Computed values

Compound, Symmetry, measured, Functional, Result
Sc₅Si₂Sb, "Fmmm, no. 69", -, DFT (r2SCAN), lattice parameter along the a axis 10.23 Å; b lattice parameter 10.25 Å; unit-cell parameter c 12.68 Å
boron nitride (BN), "P6̄m2, no. 187", "a = 2.504, c = 6.674 Å (α-BN, graphite type)", r2SCAN+rVV10, lattice parameter along the a axis 2.500 Å